DFT results

Formula	Case	Method	Remark	QTAIM charge of the Sc atom [e]	sum of the Bader charges of the ligands [e]	Δz(Sc), outward positive [Å]	d_min(Sc–surface) [Å]	Number of remaining Sc–surface bonds
ScF3(100) at its fivefold site	top Sc atom (originally bonded to 5 F) carrying 3 NMe2 (the surface has 3 F fewer), 1.62 nm² cell	r²SCAN+rVV10	a state may be metastable; includes a rearrangement of the surface	2.03	-1.71	1.93	2.08	3